wurtzite AlN [P63mc], vacancy of N next to interstitial H, charge -1, spin 1/2, about C1 symmetry, nucleus: Al with 3 N at 1.90 to 1.94 Å, 3.07 Å from the atom with the most spin by HSE06 (remark: the isotropic part lacks core polarization) → ²⁷Al principal hyperfine constant A_ii (smallest in magnitude) 180 MHz, principal ²⁷Al hyperfine coupling of second-largest magnitude 184 MHz, largest-magnitude principal component of A(²⁷Al) 231 MHz
alpha-Al2O3 [R-3c], tin dopant on an aluminum site (Sn_{Al}), charge 0, spin 1/2, about C3 symmetry, nucleus: Al with 6 O at 1.82 to 1.99 Å, 3.19 Å from the atom with the most spin, mean of 3 alike by HSE06 (remark: this charge is never the stable one; the isotropic part lacks core polarization) → ²⁷Al principal hyperfine constant A_ii (smallest in magnitude) -1.92 MHz, principal ²⁷Al hyperfine coupling of second-largest magnitude -2.86 MHz, largest-magnitude principal component of A(²⁷Al) -3.62 MHz